Computed values

An In atom (with a share of the trapped electrons; neighbours O at 2.12, 2.14, 2.27 and 2.44 Å; nearest metal In at 2.81 Å; 1.73 Å from the defect) at an O vacancy (charge 0; the missing O was bonded to 2 In and 1 Zn; nearest metals In at 1.7 Å, In at 2.0 Å, Zn at 2.6 Å, Ga at 3.4 Å and Ga at 3.7 Å) in InGaZnO<sub>4</sub> in the amorphous phase was studied in LAK on r2SCAN geometries (remark: such values missed their lab check, which had only other elements; a learned potential made the glass), where its quadrupole coupling C_Q of ¹¹⁵In equals -365 MHz and its field-gradient asymmetry η equals 0.29. An In atom (bonded to 6 O at 2.06 to 2.34 Å) in In<sub>2</sub>O<sub>3</sub> in the amorphous phase (quenched structure 3, no defects) was studied in r2SCAN with semicore states (remark: such values missed their lab check, which had only other elements; a learned potential made the glass), where its quadrupole coupling C_Q of ¹¹⁵In equals 212 MHz. An In atom (bonded to 7 O; 2.36 Å from the defect) at interstitial H (charge -1; as a hydroxyl; nearest metals In at 2.4 Å, In at 2.5 Å, In at 2.9 Å, Ga at 2.9 Å and Ga at 3.3 Å) in a-InGaZnO (In:Ga:Zn = 3:1:1) was studied in HSE06 on r2SCAN geometries (remark: such values missed their lab check, which had only other elements; a learned potential made the glass; metals trap two of the electrons, and in HSE06 such forms are almost never as stable as charge +1; the sign means little, as η is near 1), where its quadrupole coupling C_Q of ¹¹⁵In equals -278 MHz. An In atom (bonded to 5 O at 2.07 to 2.29 Å) in a-InGaZnO (In:Ga:Zn = 4:2:3) (quenched structure 4, no defects) was studied in LAK on r2SCAN geometries (remark: such values missed their lab check, which had only other elements; a learned potential made the glass), where its quadrupole coupling C_Q of ¹¹⁵In equals 322 MHz. An In atom (bonded to 6 O at 2.11 to 2.53 Å) in a-InGaZnO (In:Ga:Zn = 2:1:1) (quenched structure 1, no defects) was studied in r2SCAN with semicore states (remark: such values missed their lab check, which had only other elements; a learned potential made the glass), where its quadrupole coupling C_Q of ¹¹⁵In equals -195 MHz. An In atom (bonded to 5 O at 2.04 to 2.36 Å) in a-InGaZnO (In:Ga:Zn = 4:1:1) (quenched structure 3, no defects) was studied in HSE06 on r2SCAN geometries (remark: such values missed their lab check, which had only other elements; a learned potential made the glass), where its quadrupole coupling C_Q of ¹¹⁵In equals -309 MHz. An In atom (bonded to 5 O; 3.69 Å from the defect) at an O vacancy holding one H (charge +1; as H on metal; the missing O was bonded to 2 In and 2 Ga; nearest metals Ga at 2.0 Å, In at 2.1 Å, Ga at 2.3 Å, In at 2.7 Å and Ga at 3.3 Å) in amorphous In-Ga-O with In:Ga = 3:1 was studied in LAK on r2SCAN geometries (remark: such values missed their lab check, which had only other elements; a learned potential made the glass; the sign means little, as η is near 1), where its quadrupole coupling C_Q of ¹¹⁵In equals 211 MHz.